Calculated properties

Calculations on Cs2PbSbH in P21/m with rMS-RPBEl yield a mean electron effective mass of 0.18 electron masses.
With r²SCAN, we obtain for Ba<sub>4</sub>N<sub>2</sub>BrI in C2/m (remark: doubtful) a mean electron effective mass of 0.57 electron masses.
Calculations on TaGaSrO<sub>5</sub> in C2/c with WC yield a mean electron effective mass of 0.66 electron masses.
Calculations on Mo<sub>4</sub>Te<sub>5</sub>S<sub>3</sub> in Cm with rev-vdW-DF2 (remark: doubtful) yield a mean electron effective mass of 0.66 electron masses.
Calculations on AuAgRbCsSSe in P1 with GGA-PBEsol (remark: doubtful: it relaxed to a cell whose proportions differ from the given one's by over 8%) yield a mean electron effective mass of 0.40 electron masses.
With GGA-PBEsol, we obtain for MgLiNaTe<sub>2</sub> in Cm a mean electron effective mass of 0.18 electron masses.
Calculations on Sc<sub>2</sub>Se<sub>2</sub>Te in Immm with HSEsol yield a mean electron effective mass of 0.51 electron masses.
Calculations on Y<sub>2</sub>MgGeO<sub>6</sub> in R-3 with r²SCAN yield a mean electron effective mass of 2.41 electron masses.
Calculations on Na3LiH12Si8O24 in P1 with r²SCAN yield a mean electron effective mass of 0.50 electron masses.
With PBEsol+D3, we obtain for LiCuGa2Se4 in I-42m a mean electron effective mass of 0.11 electron masses.
Calculations on a sheet of LiZnCl3 in Cmc21 (2 layers) with GLLB-SC yield a mean electron effective mass of 0.52 electron masses.
With GGA-PBEsol, we obtain for Mg<sub>4</sub>SeO<sub>3</sub> in Pm-3m a mean electron effective mass of 0.26 electron masses.
With r²SCAN, we obtain for ZnHgS<sub>2</sub> in Pmc2<sub>1</sub> a mean electron effective mass of 0.12 electron masses.
With HSE06+D3, we obtain for TeSe<sub>2</sub> in C2 (remark: doubtful) a mean electron effective mass of 0.23 electron masses.
With SCAN+rVV10, we obtain for Bi4Te4SO in P2/m a mean electron effective mass of 0.06 electron masses.
Calculations on Zn<sub>2</sub>HgS<sub>3</sub> in Fdd2 with r²SCAN yield a mean electron effective mass of 0.15 electron masses.